Calculations on bromine incorporated on the oxygen sublattice (3-fold site) in ferroelectric orthorhombic hafnium dioxide (substituted fraction x = 1/16) with evGW@r2SCAN yield a calculated largest eigenvalue gap in the neighborhood of the Fermi level of 3.715 eV and a calculated energy gap between occupied and unoccupied states of 1.584 eV. Measurements on undoped HfO2 (monoclinic, P21/c) find a band gap of 5.7 eV.

Calculations on the neutral oxygen self-interstitial in strontium aluminum niobate in I4/m, tetragonal (40-atom supercell) with LDA yield a calculated largest eigenvalue gap in the neighborhood of the Fermi level of 2.975 eV and a calculated energy gap between occupied and unoccupied states of 2.975 eV.

Calculations on a neutral Al-on-As antisite (site 1 of 4) in InAl5P2As4 in P1 (24-atom cell) with LDA (remark: doubtful: the moment doesn't fit the electron count, so bands are partly filled on this k-mesh) yield a calculated largest eigenvalue gap in the neighborhood of the Fermi level of 0.283 eV and a calculated energy gap between occupied and unoccupied states of 0.000 eV.

Calculations on a neutral O vacancy (site 2 of 10) in hilgardite-1A (Ca2H2B5O10Cl) in P1 (40-atom cell) with RS-DDH yield a calculated largest eigenvalue gap in the neighborhood of the Fermi level of 6.681 eV and a calculated energy gap between occupied and unoccupied states of 6.681 eV.

Calculations on BaLi2SiSSe3 in Cm, monoclinic with r2SCAN+D3(BJ) yield a calculated largest eigenvalue gap in the neighborhood of the Fermi level of 2.507 eV and a calculated energy gap between occupied and unoccupied states of 2.507 eV.

Calculations on stannite copper zinc tin selenide with HSE yield a calculated largest eigenvalue gap in the neighborhood of the Fermi level of 0.612 eV and a calculated energy gap between occupied and unoccupied states of 0.612 eV. Experiment gives Cu2ZnSnSe4 (I-4) a band gap of 1.0 eV (direct).

Calculations on Ca substituting for Y in orthorhombic LaYO3 in Pnma (1 in 8) with DD-PBE0 (remark: doubtful: the k-mesh, or the interpolation on it, may be too coarse) yield a calculated largest eigenvalue gap in the neighborhood of the Fermi level of 6.095 eV and a calculated energy gap between occupied and unoccupied states of 0.000 eV.

Calculations on cobalt incorporated on the zinc sublattice in zinc blende ZnS in F-43m, cubic (6.25% Co doping) with DD-r2SCANH (remark: doubtful: the step to a band edge, which was taken from another method's bands, may not hold here) yield a calculated largest eigenvalue gap in the neighborhood of the Fermi level of 3.715 eV and a calculated energy gap between occupied and unoccupied states of 3.715 eV. Experimentally, undoped ZnS (sphalerite, F-43m) has a band gap of 3.6 eV.

With SCAN+rVV10, we obtain for Al6P2As3Sb in P3m1 a calculated largest eigenvalue gap in the neighborhood of the Fermi level of 0.727 eV and a calculated energy gap between occupied and unoccupied states of 0.727 eV.

Calculations on tin incorporated on the titanium sublattice in LiNbO3-type magnesium metatitanate (substituted fraction x = 1/8) with r²SCAN yield a calculated largest eigenvalue gap in the neighborhood of the Fermi level of 3.908 eV and a calculated energy gap between occupied and unoccupied states of 3.908 eV. Measurements on undoped MgTiO3 (R-3) find a band gap of 3.7 eV (298 K).

With r²SCAN, we obtain for zinc incorporated on the copper sublattice in NiCuK2F6 in I4/mmm, tetragonal (substituted fraction x = 1/4) a calculated largest eigenvalue gap in the neighborhood of the Fermi level of 1.745 eV and a calculated energy gap between occupied and unoccupied states of 0.000 eV.

Calculations on HgCd2MgTe4 in Pm, monoclinic with sX-LDA yield a calculated largest eigenvalue gap in the neighborhood of the Fermi level of 1.001 eV and a calculated energy gap between occupied and unoccupied states of 1.001 eV.

With r²SCAN, we obtain for Pb4SSeTe2 in R-3m, rhombohedral a calculated largest eigenvalue gap in the neighborhood of the Fermi level of 0.869 eV and a calculated energy gap between occupied and unoccupied states of 0.869 eV.

Calculations on germanium incorporated on the silicon sublattice in β-silylpotassium in Pnma, orthorhombic (substituted fraction x = 1/8) with HSE yield a calculated largest eigenvalue gap in the neighborhood of the Fermi level of 3.350 eV and a calculated energy gap between occupied and unoccupied states of 3.350 eV.

With DD-r2SCANH, we obtain for RaPdO2 in Cmcm a calculated largest eigenvalue gap in the neighborhood of the Fermi level of 3.111 eV and a calculated energy gap between occupied and unoccupied states of 3.111 eV.

With HSE, we obtain for oxygen incorporated on the nitrogen sublattice (next to 1 Ge and 3 Si) in SnGe2Si3N8 in R-3m, rhombohedral (substituted fraction x = 1/16) (remark: doubtful: the cell isn't fully relaxed) a calculated largest eigenvalue gap in the neighborhood of the Fermi level of 0.809 eV, a calculated energy gap between occupied and unoccupied states of 0.727 eV, a total spin magnetic moment of the cell of 1 μ_B and a maximum local spin moment of 0.179 μ_B.